{"formula": "ZrO2", "sg": "Pca21", "case": "Pd on Zr's site", "xc": "r2SCAN with HSE06 band edges", "lowest stable charge [e]": -4}
{"formula": "CH3CHCF3 + H⁻ channel of DEA to gaseous CF3CH2CH3", "case": "parent molecule: 1,1,1-trifluoropropane", "xc": "CCSD(T)//ωB97X-D3(BJ)", "remark": "not checked against measurements", "thermochemical threshold energy at 0 K [eV]": 3.59}